La6Ge2TeSe3 [C2/m] was studied in r²SCAN+rVV10, where its C11 equals 147 GPa, its C12 equals 22.5 GPa, its C13 equals 26.0 GPa, its C22 equals 115 GPa, its C23 equals 62.3 GPa and its C33 equals 107 GPa.